Compound & System & Method & Remark & Si 2p3/2 BE (vs. E$_{vac}$ of the adsorbate-free surface, one-point calibration to experiment) [eV] & XPS chemical shift of Si 2p3/2 from the substrate component [eV] \\
\hline
silicon (100) surface in the 2×1 reconstruction with one hydrogen atom bonded to each dimer atom & surface Si atom (bonded to 3 Si, and to Si of the adsorbate; level with the adsorbate-free surface's top heavy atom) beside the adsorbed product of the step Si-H* + SiH3(NiPr2) → Si-SiH3* + HNiPr2, adsorbed at an areal density of 0.85/nm² & HSE06 ΔSCF on r²SCAN+rVV10 geometries & its lab check passed, but had no case like this; the product may have lower forms & 104.01 & 0.10 \\
α-cristobalite SiO$_2$(101) surface with 2.4 OSi(CH3)3 and 2.4 OH groups per nm² & surface Si atom (bonded to O and 2 C, and to O of the adsorbate; 1.2 Å below the adsorbate-free surface's top heavy atom) beside reacted tBuCOOH (turned into C6H13O2 (with CH3 from the slab, on Si)), adsorbed at an areal density of 0.61/nm² & PBEsol ΔSCF on r²SCAN+rVV10 geometries & its lab check passed, but had no case like this; one of several forms of this termination; other products may be lower & 106.40 & -1.18 \\